{"compound": "tetragonal CaYPt₂", "space_group": "P4/mmm", "system": "uniaxial [001] strain of +0.75%", "method": "GGA-PBEsol", "softest optical mode frequency at q = 0 (negative if unstable) [1/cm]": 73.56}
{"compound": "cubic Sr₂Si", "system": "(001) plane strained biaxially by +0.8%", "method": "CHGNet 0.3.0 (machine-learned potential)", "strain energy [meV/atom]": 0.900, "average of the two in-plane principal stresses (tension taken as positive) [GPa]": 0.481}